First-principles data

Calculations on the (100) Fe$_{11}$Co$_{2}$Rh$_{3}$ surface (Pm$\bar{3}$m) with r2SCAN yield a γ$_{surf}$ of 2.65 J m-2.
With r2SCAN, we obtain for the (10$\bar{1}$0) Ca$_{2}$MnAl$_{3}$ surface (P6$_{3}$/mmc) a γ$_{surf}$ of 1.03 J m-2.
With r2SCAN, we obtain for the (102) surface of Mn2Ir (I4/mmm) a γ$_{surf}$ of 2.31 J m-2.
With r2SCAN+rVV10, we obtain for the (10$\bar{3}$) ZrSe$_{2}$S surface (P2$_{1}$/m) a γ$_{surf}$ of 0.29 J m-2.
Calculations on the (110) Zn$_{2}$Co$_{3}$IrS$_{8}$ surface (P$\bar{4}$3m) (spin-restricted) with r2SCAN (remark: may be polar) yield a γ$_{surf}$ of 1.08 J m-2.
With r2SCAN, we obtain for the (011) MoFe$_{3}$Al$_{6}$Si$_{2}$ surface (C222) a γ$_{surf}$ of 1.84 J m-2.
With PBEsol, we obtain for the (001) YNi$_{2}$Pd$_{4}$ surface (Cmmm) a γ$_{surf}$ of 1.86 J m-2.
With r2SCAN, we obtain for the (112) Na$_{4}$CdOF$_{4}$ surface (I4/mmm) a γ$_{surf}$ of 0.48 J m-2.
With r2SCAN, we obtain for the (101) SrCaSi surface (Pnma) a γ$_{surf}$ of 0.75 J m-2.
Calculations on the (100) surface of RaCN2 (I4/mcm) with r2SCAN yield a γ$_{surf}$ of 0.57 J m-2.
Calculations on the (100) Mn$_{3}$AlB surface (Pm$\bar{3}$m) with r2SCAN yield a γ$_{surf}$ of 1.63 J m-2.
With r2SCAN, we obtain for the (100) face of KTcO(AsO$_{4}$) (Pna2$_{1}$) a γ$_{surf}$ of 0.65 J m-2.
With r2SCAN, we obtain for the (11$\bar{2}$0) ZrTi$_{3}$Mn$_{6}$Si$_{2}$ surface (P3m1) a γ$_{surf}$ of 2.01 J m-2.
Calculations on the (11-20) surface of Cr5Te6 (P-31m) with r2SCAN yield a γ$_{surf}$ of 0.48 J m-2.
With r2SCAN, we obtain for the (100) Ni$_{3}$SnN surface (Pm$\bar{3}$m) (spin-restricted) a γ$_{surf}$ of 0.81 J m-2.
Calculations on the (105) ThMn$_{2}$B$_{2}$ surface (I4/mmm) with r2SCAN yield a γ$_{surf}$ of 1.91 J m-2.